Computed values

reactant complex of the gas-phase protolysis Co(Me-amd)2 + N2H4 → Co(Me-amd)(NH2NH) + HMe-amd, quartet; HMe-amd: N,N'-dimethylacetamidine, Me-amd: N,N'-dimethylacetamidinate; ωB97X-D3(BJ); Co-N internuclear distance for the bond broken in going from reactants to products 2.10 Å; Mayer bond order of the reaction's scissile Co–N bond 0.79; H-N internuclear distance for the bond broken in going from reactants to products 1.02 Å; Mayer bond order of the reaction's scissile H–N bond 0.99; cobalt–nitrogen distance for the bond that the reaction forms 2.15 Å; Mayer bond order of the Co–N bond formed in the reaction 0.38